{"compound": "single platinum adatom at the B-type step edge, with its triangular microfacet, on zinc (0001)", "method": "PBEsol", "remark": "the same calculation in r2SCAN+rVV10 missed its lab check on barriers", "diffusion barrier for hops on the terrace above the step [eV]": 0.021}
{"compound": "tetragonal (P42/nmc) ZrO2", "system": "clamped to the polar phase's (101) plane at +3% biaxial strain, in its own lowest orientation", "method": "r2SCAN+rVV10", "remark": "the tetragonal cell is distorted, and is tetragonal only on average", "in-plane film stress, averaged over the two in-plane directions (tensile > 0) [GPa]": 4.2}
{"compound": "Si44O66 model of amorphous SiOₓ with x = 1.5", "system": "reaction Si-O + H2 → Si-H + H-O of one molecule with one Si-O bond, at one 1.62 Å bond picked as typical, with the attacked Si bonded to 3 O and 1 Si, and the leaving O to 2 Si at an angle of 148° to the bond, with the molecule beside it, before it reacts", "method": "r2SCAN+rVV10", "remark": "the glass is a bond-switching model", "q_Bader(attacked Si) [e]": 2.47, "Bader charge on the leaving O atom [e]": -1.63, "Bader charge on the attacking H atom of the molecule [e]": 0.01, "transferred-H Bader charge [e]": -0.01}
{"compound": "amorphous MgSiO3", "system": "reaction Mg-O + NH3 → Mg-NH2 + H-O of one molecule with one Mg-O bond, at one 1.97 Å bond picked for a low transition state, with the attacked Mg bonded to 4 O, and the leaving O to 1 Si and 2 Mg at angles of 91° and 141° to the bond", "method": "PBE0-D3(BJ) on r2SCAN+rVV10 geometries", "remark": "a learned potential made the glass", "theoretical supercell bandgap at the Γ point prior to insertion of the molecule [eV]": 6.43, "theoretical zone-center band gap of the supercell with the intact molecule next to the reaction site [eV]": 6.68}
{"compound": "SrZrO3-based perovskite alloy with 1 Sc on the Zr sublattice and 1 F on the O sublattice per 8 formula units", "system": "most stable configuration found, fully relaxed, P1 symmetry, pseudocubic a ≤ b ≤ c, clamped single-domain values at 0 K", "method": "PBEsol", "remark": "the same calculation in r2SCAN+rVV10 missed its lab check; the cell is polar, so this may be a frozen ferroelectric's response", "avg. static dielectric constant κ": 32.9, "total (electronic + ionic) dielectric constant along a": 31.7, "zero-frequency dielectric constant for E ∥ b": 35.5, "total (ionic + electronic) dielectric constant in the c direction": 31.6}
{"compound": "MoSi2 (molybdenum silicide)", "space_group": "I4/mmm, tetragonal", "system": "Ca diffusion via vacancies, substituting for Si, as a complex with a vacant Si site", "method": "PBEsol on r2SCAN geometries", "remark": "not checked against measurements; may not be converged with the cell's size", "solute–vacancy binding enthalpy at 0 K (positive when the pair is bound) [eV]": 0.99}
{"compound": "near-interface N dangling bond back-bonded to two Si for Si3N4 on Si(001)", "system": "1.6 Å into the amorphous Si3N4 from interface 1, total charge +1, reaction: N-H → bare N + H in a nearby bond", "method": "HISS + transition-state theory with a kT/h prefactor", "remark": "one path at one site in one model; the bonds that change differ from those named; the products have a lower arrangement; a carrier stays in the bands, so the reacting atoms have another charge; not checked against measurements", "decadic logarithm of the ZPVE-corrected rate constant of the reverse reaction in s⁻¹ at 125 °C": 4.9, "decadic logarithm of the ZPVE-corrected rate constant of the reverse reaction in s⁻¹ at 400 °C": 8.4}
{"compound": "polar Pca2₁ HfO2 with cation-site fractions of 6.25% Si and 6.25% Sn", "system": "0 GPa, one Hf28Si2Sn2O64 quasirandom supercell, spatially uniform +P to −P switching, tetragonal pathway", "method": "PBEsol", "remark": "the same calculation in r2SCAN+rVV10 missed its lab check; the polar phase is strongly distorted; the tetragonal structure is distorted; real films switch at far lower fields", "E_c (intrinsic, max. path slope, forward) [MV/cm]": 12.5, "intrinsic switching field from the maximum slope of the energy path, backward [MV/cm]": 10.0}
{"compound": "4H-SiC", "space_group": "P63mc, hexagonal", "system": "pair made of a Mg substitutional on Si and an O substitutional on C, 4H polytype, charge +1, spin 1/2, on the hexagonal site of C and the quasi-cubic site of Si, about C1 symmetry, nucleus: O with 3 Si at 1.91 to 1.92 Å and 1 Mg at 2.09 Å, part of the defect, 3.49 Å from the atom with the most spin", "method": "HSE06", "Fermi contact hyperfine coupling a_iso of ¹⁷O [MHz]": 1.69, "axial component of the ¹⁷O hyperfine tensor, (A∥ − A_iso)/2 [MHz]": -0.47, "eQV_zz/h at the ¹⁷O nucleus [MHz]": 4.71, "quadrupole asymmetry parameter": 0.05, "net spin within the atom's Voronoi cell [electrons]": 0.001, "p contribution to the site's PAW-sphere spin magnetisation [electrons]": 0.001}
{"compound": "a single W adatom on Cu(100) with Pt in a quarter of its top layer", "method": "PBEsol", "remark": "the same calculation in r2SCAN+rVV10 missed its lab check on metal adatoms; a lower site may have been missed; the adatom is metastable, as it's lower once it enters or rearranges the surface; functionals disagree on its spin; the added element's arrangement is assumed", "E_ad, free-atom reference (negative for exothermic adsorption) [eV]": -4.799}
{"compound": "hydroxylated m-HfO2(-111) with 2.3 terminal and 2.3 bridging OH groups per nm²", "system": "band of the antisymmetric Hf-O stretch of O bonded to three Hf and Mo (one mode per cell) at the reacting site after the step O-MoO2Cl* + H2O → O-MoO2(OH)* + HCl (earlier: MoO2Cl2 binds at O-H and loses Cl as HCl), cell area 1.3 nm²", "method": "PBEsol", "remark": "the product may have lower forms", "d_avg of the bonds involved in the stretching mode [Å]": 2.223}
{"compound": "reaction AlH3(N(CH3)3)* → AlH3* + N(CH3)3* on Mo(110) precovered with 3.6 N(CH3)2 per nm²", "system": "surface cell area 1.12 nm²", "method": "harmonic transition-state theory on rev-vdW-DF2", "remark": "this method missed its lab check on clean surfaces' barriers; the layer rearranges into a higher form than its reference, and a lower one may exist; it may split as it lands; no saddle, and the path may rise further; may be too fast, as any rise to the separated fragments isn't counted", "log10 k_f(200 °C) in s⁻¹": -1.9, "log10 k_f(300 °C) in s⁻¹": 1.0, "log10 k_f(400 °C) in s⁻¹": 3.0}